Calculated properties

crystal  space group  functional  V/N [Å^3/atom]
MgVP2O6N  C2  r²SCAN+U  10
VCu2Zn  P4/mmm  DFT-r2SCAN  13
ZrWMoO7  P1  r²SCAN+rVV10  12
CaHfSe3  Pnma  DFT-r2SCAN  25
Be3Bi2P4  Pna21  r²SCAN+rVV10  20
Ca7LaCo8N8  P-4m2  DFT-r2SCAN  15
AlSnTaO6  P2  r²SCAN+rVV10  11
InWO3  Pm-3m  DFT-r2SCAN  13
Sn2MoTe5  P-1  r²SCAN+rVV10  30
SeIBr  Pna21  r²SCAN+D4  37
InZr3N5  Cmc21  DFT-r2SCAN  13
V2Cr3Si  P-3m1  DFT-r2SCAN  13
CoScZrO5  Cc  r²SCAN+U  11
ScSn3Bi5  P-6m2  r²SCAN+rVV10  31
ZnGe2P2  I41/amd  r²SCAN+rVV10  20
Fe3Ir4Ga  P42/mmc  DFT-r2SCAN  14